Computed values

Q: What does rMS-RPBEl give for Lu3O4Br [P4/mmm]?
A: The electron effective mass m* is 0.37 m₀.

Q: What does DFT (PBEsol) give for Al3GaAsSb3 [Pmm2] (remark: doubtful)?
A: The electron effective mass m* is 0.07 m₀.

Q: What does DFT (LDA) give for BeCdGeO4 [I-4]?
A: The electron effective mass m* is 0.31 m₀.

Task: estimate the DFT (LDA) result for Mg4TaNbN6 [Cm].
Answer: electron effective mass m* 0.89 m₀

Task: estimate the WC result for MgGa2O4 [Cmcm].
Answer: electron effective mass m* 0.26 m₀

Task: estimate the PBEsol+SOC result for AcZn2PN4 [I-42m].
Answer: electron effective mass m* 0.25 m₀

Q: What does AM05 give for K6AgAuO2 [P-6m2] (remark: doubtful)?
A: The electron effective mass m* is 0.70 m₀.

Task: estimate the DFT (LDA) result for AuAlSe2 [R-3m].
Answer: electron effective mass m* 0.15 m₀

Q: What does mTASK give for Ca4AsSeSCl [I-4m2] (remark: doubtful)?
A: The electron effective mass m* is 0.45 m₀.

Task: estimate the DFT (r2SCAN) result for HfTiSe4 [Pmn21] (remark: doubtful).
Answer: electron effective mass m* 0.88 m₀

Task: estimate the mTASK result for Au2HgSiS2Se2 [Fmm2].
Answer: electron effective mass m* 0.11 m₀

Q: What does DFT (r2SCAN) give for Y4Se3S3 [Pmc21]?
A: The electron effective mass m* is 0.40 m₀.

Task: estimate the WC result for Cs2SrRuO6 [Fm-3m].
Answer: electron effective mass m* 0.77 m₀

Q: What does DFT (LDA) give for NaGeP [R3m]?
A: The electron effective mass m* is 0.27 m₀.

Task: estimate the r2SCAN+D3(BJ) result for Na2Li2Cd2Se3S [C2].
Answer: electron effective mass m* 0.19 m₀

Task: estimate the DFT (PBEsol) result for Ag2MgSiO4 [C2/m].
Answer: electron effective mass m* 0.40 m₀